Calculations on Sc3Zr2Al (space group Cmmm) with DFT-r2SCAN yield an incompressibility of 74 GPa.